First-principles data

[LDA (VWN)] GeAs2Te4 (R-3m, rhombohedral), +2.4% (0001) biaxial strain (remark: doubtful: the gap is so narrow that the bands may be crossed or inverted): calculated bandgap = 0.1 eV
[RS-DDH] Sr2AuO2Br (R-3m, rhombohedral): calculated minimum direct band gap = 4.723 eV
[rSCAN] MoGeAs (P4/nmm, tetragonal), fixed NbGeAs cell: electronic density of states near the Fermi level (within about 0.2 eV) = 0.717 states/eV per atom
[MS-PBEl] InGa2Al2P5 (Imm2, orthorhombic): calculated bandgap = 1.9 eV
[PBEsol] Cs2SrOsO6 (Fm-3m, cubic): volume = 16 A^3/atom
[PET-OMat-S (machine-learned potential)] CuGa2PSe2 (I-4m2) (remark: without LO-TO splitting): highest-frequency Γ mode without LO–TO splitting = 340 cm^-1
[EAM (force field)] Ti2Pt (I4/mmm, tetragonal): arithmetic mean of the Voigt and Reuss shear moduli = 29.05 GPa, Hill-averaged Young's modulus = 81.79 GPa, single-crystal elastic constant C11 = 154.7 GPa, single-crystal elastic constant C12 = 139.2 GPa, single-crystal elastic constant C13 = 149.0 GPa, single-crystal elastic constant C33 = 158.1 GPa
[HSE06] Pd2AgZn (Fm-3m, cubic): electronic density of states near the Fermi level (within about 0.2 eV) = 0.136 states/eV per atom